Simulation summary

Crystal, Symmetry, Theory, Result
Al4PAs2Sb, Cm, PBEsol, direction-averaged hole mass mh (harmonic mean) 0.242 m_e; G_Hill 37.35 GPa; VRH Young's modulus 94.99 GPa; isotropic Poisson ratio (VRH) 0.272; Vickers hardness HV from an empirical formula 5.640 GPa
barium zirconium titanium oxide (Ba2ZrTiO6), P4/mmm, PBE, direction-averaged hole mass mh (harmonic mean) 1.280 m_e